Crystal; Space group; System; Functional; Remark; Result
Fe5Co4Pd; P4/m; -; PET-OMat-S (machine-learned potential); -; "G_VRH 50.89 GPa; Hill-averaged Young's modulus 139.0 GPa; elastic stiffness c11 259.7 GPa; elastic stiffness c12 105.7 GPa; elastic stiffness c13 158.8 GPa; elastic stiffness c33 186.3 GPa"
MoPd2NiGe2; P-4m2; ε_biax = -0.8% in the (100) plane; DFT (r2SCAN); doubtful: the cells may differ in a second way, such as a distortion that only some of them made, so their differences needn't come from the stated change; "electronic density of states near the Fermi level (within about 0.2 eV) 0.923 states/eV per atom; E(ε) − E(0) 0.682 meV atom⁻¹"
PbSi3CGe3; Pmm2; ε_biax = -1% in the (100) plane; PET-OMAD-S (machine-learned potential); -; volume 19.3 A^3/atom
Sr2ZrHfO6; Pmm2; -; HSE06@PBE; -; calculated band-gap energy 5.35 eV
CdBiS2Br; C2/m; -; PET-OMAD-S (machine-learned potential); -; formation energy per atom -0.64 eV/atom
lead zirconate titanate 50/50; P4/mmm; -; DFT (r2SCAN); -; hole effective mass mh* harmonically averaged over directions 0.471 m_0
CoNiB2; Pmn21; -; DFT (PBEsol); -; formation energy per atom -0.39 eV/atom
PdPtS2; P-3m1; -; SevenNet-0 (machine-learned potential); doubtful: the cell is unstable against strain in DFT; "elastic stiffness c11 111.9 GPa; elastic stiffness c12 145.0 GPa; elastic stiffness c13 119.6 GPa; elastic stiffness c33 247.2 GPa; elastic stiffness c44 -36.47 GPa"
Heusler LuCu2In; Fm-3m; -; WC; -; "electronic density of states near the Fermi level (within about 0.2 eV) 0.327 states/eV per atom; Fermi velocity averaged over the Fermi surface 7.256 10⁵ m/s"
ZrTa3Si4; Pm; -; DFT (PBEsol); -; avg. NN distance at the Ta site (7 neighbors) 2.653 Å
Mo2Se3S; -; two-dimensional structure; DFT (LDA); -; calculated minimum direct band gap 1.630 eV
ScBiSb2Te6; -; two-dimensional structure, biaxially strained in plane by +0.5%; DFT (PBE); -; calculated minimum direct band gap 1.185 eV